First-principles data

1. h-BN, Si_B-O_N complex, at the measured lattice, charge -1, spin 1/2, about C1 symmetry, nucleus: B with 3 N at 1.43 to 1.46 Å, 2.98 Å from the atom with the most spin: HSE06 (remark: this charge is never the stable one; in a test radical the isotropic part was over 25% off the all-electron value) principal ¹¹B hyperfine value (smallest in size) -1.04 MHz, principal ¹¹B hyperfine value (middle in size) -1.31 MHz, principal ¹¹B hyperfine value (largest in size) 5.08 MHz, core-polarization part of the isotropic ¹¹B hyperfine coupling -1.65 MHz